DFT results

## Cl6GeMnTl2 [R-3]
r2SCAN+U+rVV10 shifted to the HSE06 gap results
ordinary refractive index at 589 nm: 2.20
c-axis refractive index at 589 nm: 2.17

## Au6InMg [I4/mmm]
r2SCAN results
density of states at the Fermi level with spin-orbit coupling: 0.34 per eV per atom

## Sr3RuO6 [R-3]
r2SCAN results
principal EFG component Vzz at the Sr site: -3.18 ×10²¹ V/m²
EFG asymmetry parameter η at the Sr site: 0.86
magnitude of CQ(Sr): 23.5 MHz
maximum strontium nuclear quadrupole resonance (NQR) frequency: 3.67 MHz

## C15 Al2Sc
r2SCAN results
remark: metallic, and in good metals electrons carry most of the heat
electronic part of the thermal conductivity at 300 K derived from the electrical resistivity via the W–F law: 45 W/(m K)
B/G ratio: 1.20
longitudinal sound velocity: 8.11 km/s
transverse wave speed cT: 5.09 km/s
vm: 5.61 km/s
Debye temperature θD: 637 K
κ_min: 1.5 W/(m K)

## GaInMg5 [C2/c]
r2SCAN results
absorptive part of the interband relative permittivity at 0.5 eV: 87
absorptive part of the interband relative permittivity at 0.75 eV: 63
absorptive part of the interband relative permittivity at 1 eV: 59
absorptive part of the interband relative permittivity at 1.25 eV: 62
absorptive part of the interband relative permittivity at 1.5 eV: 51
absorptive part of the interband relative permittivity at 2 eV: 25

## Sc2Zr2CBi2 [I4/mmm]
r2SCAN results
Sc 3d orbital occupancy per atom: 1.8
Sc 3d-band center vs. EF (occupied states): -2.15 eV
Zr 4d orbital occupancy per atom: 3.1
Zr 4d-band center vs. EF (occupied states): -2.57 eV
C 2p orbital occupancy per atom: 3.3
C 2p-band center vs. EF (occupied states): -3.61 eV

## O2Si [Cmce]
r2SCAN shifted to the HSE06 gap results
static refractive index n(0): 1.40
high-frequency dielectric constant: 1.96
n(589 nm): 1.41
long-wavelength birefringence: 0.003
birefringence Δn at 589 nm: 0.003
Abbe value: 88
measured: O2Si (quartz): refractive index = 1.544 (at 589 nm, single tabulated index); O2Si (quartz, P3121): size of the birefringence = 0.00903 (single crystal, at 656 nm); O2Si (α-quartz, P3121): electronic permittivity = 2.4

## C16H8F6O6S2 [P-1]
r2SCAN+rVV10 results
effective mass of electrons along the crystallographic a axis: 0.95 m0